| crystal | system | functional | remark | Ē_d − EV of the lowest Ti d level in the CB [eV] | bottom of the lowest Ti d level in the conduction band, above the valence band edge [eV] | top of the lowest Ti d level in the conduction band above the valence band edge [eV] | filling fraction of the lowest-lying Ti d state in the conduction band [%] | share on Ti of the lowest Ti d level in the conduction band [%] |
|---|---|---|---|---|---|---|---|---|
| rutile GeO2 (P42/mnm) with Ti on 2.08% of the Ge sites (7.5×10²⁰ cm⁻³) | periodic array of neutral dopants, at the undoped r2SCAN lattice, no spin-orbit coupling | LAK on r2SCAN geometries | not checked against measurements | 3.54 | 3.45 | 3.62 | 0.0 | 81 |